Computed values

According to rVV10, Ag2S4W (No. 121) has a lowest optical phonon at the zone centre (negative if imaginary) of 41.76 cm⁻¹.